At the PBEsol level, Ti2Ni3Si in P63/mmc shows a net magnetization of 0.00 μB per atom.
At the r²SCANh level, InSbSe in Pbam shows a net magnetization of 0.00 μB per atom.
According to r²SCAN, CoNi7 in Fm-3m has a net magnetization of 0.86 μB per atom.
According to r²SCAN, PuCu4Ga in Cmmm (remark: the magnetic order is undecided) has a net magnetization of 0.93 μB per atom.
According to r²SCAN+rVV10, Zr4GaN2 in Cmcm has a net magnetization of 0.00 μB per atom.
According to r²SCAN, Ti<sub>4</sub>NbN<sub>4</sub> in I4/m has a net magnetization of 0.00 μB per atom.
At the HSE06 level, hexagonal lanthanum oxide shows a net magnetization of 0.00 μB per atom.
At the r²SCANh level, Ba3MoO6 in P21/c shows a net magnetization of 0.00 μB per atom.
At the r²SCAN level, ScNbGe in P4/nmm shows a net magnetization of 0.21 μB per atom.
At the r²SCAN level, CdGa4Bi4S in R3m shows a net magnetization of 0.00 μB per atom.
At the r²SCAN+rVV10 level, NbBe in Pm-3m shows a net magnetization of 0.00 μB per atom.
At the HSE06 level, La<sub>17</sub>Sc<sub>6</sub>WO<sub>36</sub> in P1 (remark: the magnetic order is undecided) shows a net magnetization of 0.05 μB per atom.
According to r²SCANh, Zn8O2(BO3)3(OH)3 in R32 has a net magnetization of 0.00 μB per atom.
At the r²SCAN+rVV10 level, lorándite TlAsS<sub>2</sub> shows a net magnetization of 0.00 μB per atom.
At the r²SCAN level, Mn10Pb3Sn3 in P-62m shows a net magnetization of 2.47 μB per atom.
According to r²SCAN, Ca<sub>3</sub>Al<sub>2</sub>O<sub>6</sub> (tricalcium aluminate) in P1 has a net magnetization of 0.00 μB per atom.
According to r²SCAN+rVV10, BaZn<sub>2</sub>O<sub>3</sub> in I4/mmm has a net magnetization of 0.00 μB per atom.
At the HSE06 level, Cd2GeSiAs4 in I-4 shows a net magnetization of 0.00 μB per atom.
According to r²SCAN+rVV10, K<sub>3</sub>OCl in Pnma has a net magnetization of 0.00 μB per atom.
According to r²SCAN, La<sub>2</sub>WN<sub>3</sub> in Immm has a net magnetization of 0.00 μB per atom.
At the optB86b-vdW level, TiW<sub>2</sub>O<sub>8</sub> in C2/m shows a net magnetization of 0.00 μB per atom.
At the r²SCAN level, Sc<sub>3</sub>SiC in Pm-3m shows a net magnetization of 0.00 μB per atom.
According to r²SCAN+D4, CuAlP2S6 in P21/c has a net magnetization of 0.00 μB per atom.
At the r²SCAN level, Mn<sub>15</sub>Ni<sub>16</sub>Ru in Fm-3m shows a net magnetization of 2.28 μB per atom.